Calculated properties

Task: estimate the PBEsol result for a random distribution of Br on the Rh sublattice of cubic Rh [Fm3̄m, No. 225] (N_defects/N_sites = 2.9/100).
Answer: typical nearest-neighbour Br–Br separation 4.06 angstrom, typical distance d(Br–Rh) to the closest Rh atom 2.55 angstrom and typical nearest-neighbour Rh–Rh separation 2.64 angstrom